DFT results

formula	case	method	remark	mean Born effective charge of Eu [e]	mean Born effective charge of Zr [e]	mean Born effective charge of O [e]
polar o-ZrO₂ with 12.5% of the cations replaced by Eu and 3.12% of the O sites left vacant as compensation	cell and ions relaxed to zero stress, single Zr₂₈Eu₄O₆₂ SQS cell	r2SCAN+rVV10	a more distorted form of the stress-free polar phase is lower	4.08	5.30	-2.66